1. rhombohedral Mg3Zr2 [R-3m], (0001) in-plane biaxial strain of +3%: EAM (force field) (remark: without LO-TO splitting) highest zone-center phonon 270 cm⁻¹
2. trigonal HfMo2O8 [P-3m1]: r2SCAN+D3(BJ) (remark: without LO-TO splitting) highest zone-center phonon 1028 cm⁻¹
3. cubic SrPdF6 [Fm-3m]: DFT (PBEsol) (remark: without LO-TO splitting) highest zone-center phonon 615 cm⁻¹
4. Ni4SnSiO8 [F-43m], at 4 GPa: r2SCAN meta-GGA (remark: without LO-TO splitting) highest zone-center phonon 787 cm⁻¹
5. FePTe [P21/c]: DFT (PBEsol) (remark: without LO-TO splitting) highest zone-center phonon 443 cm⁻¹
6. tetragonal La2MgZnN [P4/mmm], at p = 3 GPa: r2SCAN meta-GGA (remark: without LO-TO splitting) highest zone-center phonon 564 cm⁻¹
7. MgLaNi2P2 [P-3m1]: HSE06 hybrid DFT (remark: without LO-TO splitting) highest zone-center phonon 321 cm⁻¹
8. Pb3Bi2S6 [R-3m]: DFT-LDA (remark: without LO-TO splitting) highest zone-center phonon 251 cm⁻¹
9. monoclinic GaY2ScN4 [Cm]: PET-OMAD-S (machine-learned potential) (remark: without LO-TO splitting) highest zone-center phonon 606 cm⁻¹
10. AlB4N5 [Imm2], at 6 GPa: r2SCAN meta-GGA (remark: without LO-TO splitting) highest zone-center phonon 1180 cm⁻¹
11. orthorhombic Rb2CuAuO4 [Amm2]: r2SCAN meta-GGA (remark: without LO-TO splitting) highest zone-center phonon 644 cm⁻¹
12. monoclinic GeSiCSn [Cc], at p = 5 GPa: DFT (PBEsol) (remark: without LO-TO splitting) highest zone-center phonon 791 cm⁻¹
13. rhombohedral TiW6 [R-3m]: HSE12s (remark: without LO-TO splitting) highest zone-center phonon 307 cm⁻¹
14. monoclinic NiBi2 [C2/m], at p = 0.5 GPa: DFT (PBEsol) (remark: without LO-TO splitting) highest zone-center phonon 218 cm⁻¹
15. YNiCuZn [R3m]: HISS (remark: without LO-TO splitting) highest zone-center phonon 225 cm⁻¹
16. V4ZnSnC2 [P-6m2]: DFT (PBEsol) (remark: without LO-TO splitting) highest zone-center phonon 712 cm⁻¹